Simulation summary

Formula & Space group & Method & Result \\
\hline
LaMg$_{4}$Sn$_{2}$ & P4$_{2}$/mnm & r²SCAN & mean Bader charge (La) 1.41 e; mean Bader charge (Sn) -2.89 e \\
Pu2Rh3Al & R-3m & r²SCAN & mean Bader charge (Pu) 1.15 e; mean Bader charge (Rh) -1.35 e; mean Bader charge (Al) 1.74 e \\
BaCaTe$_{2}$ & C2/m & r2SCAN+rVV10 & mean Bader charge (Ba) 1.39 e; mean Bader charge (Ca) 1.50 e; mean Bader charge (Te) -1.44 e \\
NiPt$_{3}$Ge$_{4}$ & Pm & r²SCAN & mean Bader charge (Ni) -0.01 e; mean Bader charge (Pt) -0.68 e; mean Bader charge (Ge) 0.51 e \\
C$_{7}$H$_{12}$N$_{2}$O$_{2}$ & P-1 & r2SCAN+rVV10 & mean Bader charge (C) 0.53 e; mean Bader charge (H) 0.12 e; mean Bader charge (O) -1.25 e; mean Bader charge (N) -1.31 e \\
Y$_{2}$Ta$_{4}$Ga$_{3}$N$_{3}$ & C2/c & r²SCAN & mean Bader charge (Y) 1.60 e; mean Bader charge (Ta) 1.24 e; mean Bader charge (Ga) -0.88 e; mean Bader charge (N) -1.84 e \\
Ca$_{8}$PdAg$_{2}$ & Cm & r²SCAN & mean Bader charge (Ca) 1.06 e; mean Bader charge (Pd) -3.01 e; mean Bader charge (Ag) -2.73 e \\
YRuRhSi$_{2}$ & I-4m2 & r²SCAN & mean Bader charge (Y) 1.79 e; mean Bader charge (Ru) -1.11 e; mean Bader charge (Rh) -1.19 e; mean Bader charge (Si) 0.25 e \\
As$_{2}$Se$_{3}$ & P-31c & r2SCAN+rVV10 & mean Bader charge (As) 0.62 e; mean Bader charge (Se) -0.41 e \\
Zr$_{10}$GaSb$_{6}$ & P-31m & r²SCAN & mean Bader charge (Zr) 1.13 e; mean Bader charge (Ga) -1.46 e; mean Bader charge (Sb) -1.64 e \\
NaAgCl$_{3}$ & R-3c & r²SCAN & mean Bader charge (Na) 0.91 e; mean Bader charge (Ag) 0.84 e; mean Bader charge (Cl) -0.58 e \\
LaTa$_{2}$Co$_{9}$ & R-3m & r²SCAN & mean Bader charge (La) 1.28 e; mean Bader charge (Ta) 1.01 e; mean Bader charge (Co) -0.37 e \\
PbBi$_{2}$O$_{6}$ & P4$_{2}$/mnm & r²SCAN & mean Bader charge (Pb) 2.12 e; mean Bader charge (Bi) 2.29 e; mean Bader charge (O) -1.12 e \\
half-Heusler URhSb & - & r²SCAN & mean Bader charge (U) 1.55 e; mean Bader charge (Rh) -1.05 e; mean Bader charge (Sb) -0.51 e \\
CaPdAu$_{2}$ & P4/mmm & r²SCAN & mean Bader charge (Ca) 1.38 e; mean Bader charge (Pd) -0.30 e; mean Bader charge (Au) -0.54 e \\
KEuZnTe$_{3}$ & Cmcm & r2SCAN+rVV10 & mean Bader charge (K) 0.81 e; mean Bader charge (Eu) 1.53 e; mean Bader charge (Zn) 0.51 e; mean Bader charge (Te) -0.95 e \\